DFT results

Task: estimate the DFT-r2SCAN result for Mn5P2Te2 (P-3m1).
Answer: volume per atom 19.7 Å³/atom